First-principles data

Within HISS, V_O near the SiO$_2$/4H-SiC interface, polar (0001) and (000-1) faces (3.1 Å into the amorphous SiO2 from interface 1, the Si face, (0001), of 4H-SiC against SiO2, total charge 0, reaction: Si-Si + a free H atom → Si• + H-Si, or a bridge of H) (remark: one path at one site in one model; not checked against measurements) is found to have an energy of the transition state relative to the neutral site alone and a free H atom of 1.51 eV and an energy of the final state relative to the neutral site alone and a free H atom of -0.87 eV. an O vacancy near the interface of SiO2 on the polar faces of GaN (3.0 Å into the amorphous SiO2 from interface 1, the Ga face, (0001), of GaN against SiO2, total charge 0, reaction: among the atoms of Si-Si + a free H atom, a step that breaks Ga-O and forms Si-H) was studied in HISS (remark: one path at one site in one model; a more direct path may be much lower; a doubtful saddle; no saddle lies above both ends; not checked against measurements), where its energy of the transition state relative to the neutral site alone and a free H atom equals -1.04 eV.